With r²SCAN+rVV10, we obtain for Bi2IrSe4Cl (space group No. 12) a field gradient Vzz (Ir) of 8.80 ×10²¹ V/m² and a field gradient's asymmetry (Ir) of 0.74.